gaseous i-C3F7OCH3, name: heptafluoroisopropyl methyl ether by binary-encounter-Bethe (BEB) theory on Hartree-Fock orbitals with an ωB97M-V threshold → total electron-impact ionization cross section at the peak 13.9 Å²
TaAs (space group I4₁md), substrate-free layer, 1.8 nm thick, parallel to the (112) plane, 16 atomic layers, unlike faces with the top one Ta-terminated by PBEsol + non-self-consistent spin-orbit coupling on rescaled r2SCAN geometries (remark: functionals differ widely on its moments; run without spin, though it may be magnetic) → Fermi-level DOS per atom 0.488 states/(eV atom)
Cl in the Σ7 (0001) twist grain boundary of HCP Ru, one solute atom per 1.33 nm² by r²SCAN (remark: this method missed its lab check) → E_seg at the most favorable segregation site, relative to a substitutional site in bulk Ru (negative if bound) -1.30 eV
cubic Y₂O₃ (space group Ia3̄), C substitutional on Y (C_{Y}), on the 24d site with 6 O neighbours at a mean 2.28 Å by r²SCAN → nearest-neighbour C–O distance, charge state -3 1.49 Å, C displacement from the ideal lattice site, charge state -3 2.24 Å